{"compound": "monoclinic Al₅As₂P₂Sb", "space_group": "C2, #5", "method": "HSE12s+SOC", "remark": "doubtful: it includes the strain energy of another functional's geometry", "Al₅P₂As₃–Al₅P₂Sb₃ mixing energy (C2 endmembers as reference) [meV/atom]": 9.963}